[HSE06+D3] monoclinic As2O2S [C2], +3% biaxial strain parallel to (001): lattice parameter along the a axis = 10.30 Å, unit-cell parameter b = 4.598 Å, length of lattice vector c = 5.051 Å, volumetric mass density = 3.324 g/cm3, average nearest-neighbour interatomic distance = 1.892 Å, distance from oxygen to the closest atom in its first coordination shell = 1.796 Å
[DFT-r2SCAN] Ti2Pt3Ni3 [Pmmm]: ΔH_f = -0.75 eV/atom
[WC] tetragonal HfMg2Pb [P4/mmm], [100]–[001] shear strain: +4.5%: DOS within ~0.2 eV of E_F = 0.471 states/eV per atom, mean Fermi velocity ⟨v_F⟩ = 5.822 10⁵ m/s
[DFT-PBEsol] monoclinic Ba2PbSrTe4 [P2/m]: average volume per atom = 38.3 Å³ per atom